Simulation summary

According to HSE06, Sb substituting for Se in free-standing monolayer 2H-WSe₂ (remark: such sites, shapes and spins missed their lab check) has a shortest Sb–W bond length, charge state +1 of 2.79 Å, a Sb Bader charge, charge state +1 of 0.14 e, a total spin moment, charge state 0 of 1 μB, a shortest Sb–W bond length, charge state 0 of 2.75 Å, a Sb Bader charge, charge state 0 of 0.06 e and a total spin moment, charge state -1 of 0.0 μB.